Li2OsO3 [#12] by r²SCAN -> E_f -1.64 eV atom⁻¹
Cd4Ga3Al5S16 [R-3m] by r²SCANh -> E_f -1.01 eV atom⁻¹
Sr2CdN2 [I4/mmm] by r²SCAN -> E_f -0.54 eV atom⁻¹
CsRb4Br5 [#63] by r²SCAN -> E_f -1.98 eV atom⁻¹